Simulation summary

compound, system, theory, remark, ¹¹⁵In isotropic hyperfine constant [MHz], "axial component of the ¹¹⁵In hyperfine tensor, (A∥ − a_iso)/2 [MHz]"
bixbyite indium oxide, "(Al_{In}–Mo_{In}) defect complex, charge +2, spin 1/2, on the In site with 6 O at a mean 2.18 Å and the In site with 6 O at a mean 2.19 Å, about C1 symmetry, nucleus: In with 6 O at 2.11 to 2.27 Å, 3.34 Å from the atom with the most spin", DD-PBE0 on HSE06 geometries, the isotropic part lacks core polarization, 225, 4.58